Simulation summary

Crystal; Symmetry; System; Functional; Result
Mg₃Zr₂; R3̄m, no. 166; +2% biaxial strain parallel to (0001); PET-MAD-S 1.6 (machine-learned potential); "energy relative to the unstrained cell 6.010 meV/atom; mean in-plane stress, positive in tension 2.053 GPa"
silicon-III; -; -2.4% biaxial strain parallel to (001); SCAN; "energy relative to the unstrained cell 15.18 meV/atom; mean in-plane stress, positive in tension -5.509 GPa"
FeNbTi₂V₂; C2/m, no. 12; -1.5% biaxial strain parallel to (100); PBEsol; "energy relative to the unstrained cell 5.682 meV/atom; mean in-plane stress, positive in tension -4.082 GPa"
ordered Si₀.₅Ge₀.₅O₂; Cc, no. 9; +1.6% (001) biaxial strain, out-of-plane dimension fixed; r2SCAN-L; "energy relative to the unstrained cell 0.936 meV/atom; mean in-plane stress, positive in tension 1.471 GPa"
In2Al3N5; R-3m; +1% uniaxial strain along [11-20]; PET-OMAD-S (machine-learned potential); "energy relative to the unstrained cell 1.031 meV/atom; uniaxial stress, positive in tension 3.346 GPa"
wurtzite GaN; P63mc; +4.5% shear strain between [0001] and [1-100]; GFN1-xTB (tight binding); "energy relative to the unstrained cell 3.455 meV/atom; shear stress 1.893 GPa"
O3-type sodium cobalt oxide; -; -2% biaxial strain parallel to (0001); LDA; "energy relative to the unstrained cell 9.398 meV/atom; mean in-plane stress, positive in tension -8.656 GPa"
ordered Sc₀.₇₅In₀.₂₅N; Pmmm, no. 47; -1.2% biaxial strain parallel to (010); PET-OMat-S+D3(BJ) (machine-learned potential); "energy relative to the unstrained cell 4.479 meV/atom; mean in-plane stress, positive in tension -5.319 GPa"